{"formula": "hexagonal CdTe", "case": "strained +1.5% in shear between [0001] and [1-100]", "xc": "DFT-PBE", "mean distance to the nearest neighbour [Å]": 2.853, "shortest distance from Te to its first shell of neighbours [Å]": 2.852, "longest distance from Te to its first shell of neighbours [Å]": 2.861}
{"formula": "Li2TaNbO6", "sg": "I4mm", "case": "+1.5% biaxial strain in the (001) plane, other dimensions held", "xc": "DFT-PBEsol", "mean distance to the nearest neighbour [Å]": 1.940, "shortest distance from Li to its first shell of neighbours [Å]": 2.091, "longest distance from Li to its first shell of neighbours [Å]": 2.091}
{"formula": "ZrPtS2Se2", "case": "freestanding sheet, -0.75% in-plane biaxial strain", "xc": "DFT-r2SCAN", "mean distance to the nearest neighbour [Å]": 2.468, "height between the outermost atoms [Å]": 3.219, "shortest distance from Zr to its first shell of neighbours [Å]": 2.455, "longest distance from Zr to its first shell of neighbours [Å]": 2.817}
{"formula": "ZrGeSi2O8", "sg": "I-4", "case": "+1.5% biaxial strain in the (001) plane, other dimensions held", "xc": "DFT-PBEsol", "mean distance to the nearest neighbour [Å]": 1.736, "shortest distance from Ge to its first shell of neighbours [Å]": 1.950, "longest distance from Ge to its first shell of neighbours [Å]": 1.950}
{"formula": "HfO2", "sg": "P42/nmc", "case": "-3% biaxial strain in the (110) plane, other dimensions held", "xc": "DFT-PBE", "mean distance to the nearest neighbour [Å]": 2.059, "shortest distance from Hf to its first shell of neighbours [Å]": 2.059, "longest distance from Hf to its first shell of neighbours [Å]": 2.059}
{"formula": "InB4N5", "sg": "R3m", "case": "on the lattice of GaB4N5", "xc": "DFT-r2SCAN", "mean distance to the nearest neighbour [Å]": 1.531, "mean distance from the In site to its 4 nearest neighbours [Å]": 1.986}
{"formula": "rhombohedral AgLiNb2O6", "sg": "R3", "case": "constrained to the NaLiNb2O6 lattice", "xc": "DFT-PBEsol", "mean distance to the nearest neighbour [Å]": 1.957, "mean distance from the Ag site to its 6 nearest neighbours [Å]": 2.490}
{"formula": "TaWS4", "case": "freestanding sheet, constrained to the TaWSe4 lattice", "xc": "DFT-PBEsol", "mean distance to the nearest neighbour [Å]": 2.440, "height between the outermost atoms [Å]": 3.046, "mean distance from the S site to its 3 nearest neighbours [Å]": 2.456}
{"formula": "orthorhombic ordered Sn0.4Si0.6", "sg": "Imm2", "case": "constrained to the Ge2Si3 lattice", "xc": "DFT-PBE", "mean distance to the nearest neighbour [Å]": 2.378, "mean distance from the Sn site to its 4 nearest neighbours [Å]": 2.496}
{"formula": "wurtzite InSb", "case": "+1.6% (0001) biaxial strain, out-of-plane dimension fixed", "xc": "DFT-PBE", "mean distance to the nearest neighbour [Å]": 2.899, "shortest distance from In to its first shell of neighbours [Å]": 2.899, "longest distance from In to its first shell of neighbours [Å]": 2.906}
{"formula": "trigonal Fe3CoPd2", "sg": "P3m1", "case": "constrained to the Fe3CoMn2 lattice", "xc": "DFT-PBEsol", "mean distance to the nearest neighbour [Å]": 2.315, "mean distance from the Pd site to its 12 nearest neighbours [Å]": 2.499}
{"formula": "trigonal ZrSiC2", "sg": "P3m1", "case": "constrained to the TiSiC2 lattice", "xc": "DFT-PBEsol", "mean distance to the nearest neighbour [Å]": 1.903, "mean distance from the Zr site to its 4 nearest neighbours [Å]": 2.057}
{"formula": "vacancy-ordered double perovskite Cs2SnI6", "case": "+2% strain along the [111] axis, no transverse cell relaxation", "xc": "DFT-PBE", "mean distance to the nearest neighbour [Å]": 3.213, "shortest distance from Sn to its first shell of neighbours [Å]": 2.913, "longest distance from Sn to its first shell of neighbours [Å]": 2.913}
{"formula": "trigonal TiCr3Al2C2", "sg": "P3m1", "case": "strained +1.12% in shear between [1-100] and [11-20]", "xc": "DFT-PBEsol", "mean distance to the nearest neighbour [Å]": 2.132, "shortest distance from Al to its first shell of neighbours [Å]": 2.634, "longest distance from Al to its first shell of neighbours [Å]": 2.880}
{"formula": "monoclinic ordered Hf0.25Ti0.75O2", "sg": "Cm", "case": "+2% (100) biaxial strain, out-of-plane dimension fixed", "xc": "DFT-PBEsol", "mean distance to the nearest neighbour [Å]": 1.874, "shortest distance from Ti to its first shell of neighbours [Å]": 1.749, "longest distance from Ti to its first shell of neighbours [Å]": 2.293}
{"formula": "orthorhombic NbGe2", "sg": "Fddd", "case": "constrained to the NbSi2 lattice", "xc": "DFT-PBE", "mean distance to the nearest neighbour [Å]": 2.569, "mean distance from the Ge site to its 14 nearest neighbours [Å]": 2.872}